[HSE06@PBE] ZrSSe (P6₃mc): calculated band gap = 1.6 eV; vs observed: ZrSSe (P-3m1): band gap = 1.46 eV (single crystal, n-type, approximate)
[HSE06@PBE] cubic zirconium oxide (Fm3̄m): calculated band gap = 5.3 eV; vs observed: band gap = 5.8 eV (cubic fluorite, indirect)